## Si(001) 2x1 (rest of the surface covered with Cl), reaction SiHCl3(g) → SiCl3* + H* (dissociative adsorption) at the two atoms of one dimer (bare Si and bare Si), 2.36 nm² surface cell
transition-state theory on RPBE//r2SCAN+rVV10 results
remark: r2SCAN+rVV10 missed its lab check on barriers
log10 of the reaction rate per free site (s⁻¹) from the gas phase at 1 Torr and 400 °C: -8.0
log10 of the reaction rate per free site (s⁻¹) from the gas phase at 1 Torr and 600 °C: -5.9
log10 of the reaction rate per free site (s⁻¹) from the gas phase at 1 Torr and 800 °C: -4.5
log10 of the reaction rate per free site (s⁻¹) from the gas phase at 1 Torr and 1000 °C: -3.5

## hydroxylated α-cristobalite SiO2(101) with 4.9 single silanols per nm², reaction O-Mo(NtBu)2(NMe2)* + H2O → O-Mo(NtBu)2(OH)* + HNMe2 (co-reactant's ligand exchange; following O-H* + Mo(NtBu)2(NMe2)2 → O-Mo(NtBu)2(NMe2)* + HNMe2; the grafted Mo is bonded to one O of the surface), surface cell area 1.63 nm²
transition-state theory on ωB97M-V//r2SCAN+rVV10 results
remark: r2SCAN+rVV10 missed its lab check on barriers; the products lie above the transition state
log10 of the reaction rate per free site in s⁻¹ from the gas at 1 Torr and 100 °C: 2.7
log10 of the reaction rate per free site in s⁻¹ from the gas at 1 Torr and 200 °C: 2.3
log10 of the reaction rate per free site in s⁻¹ from the gas at 1 Torr and 300 °C: 2.1
log10 of the reaction rate per free site in s⁻¹ from the gas at 1 Torr and 400 °C: 2.0
log10 of the rate coefficient in s⁻¹ for crossing the barrier out of the adsorbed state at 100 °C: 5.5
log10 of the rate coefficient in s⁻¹ for crossing the barrier out of the adsorbed state at 200 °C: 6.8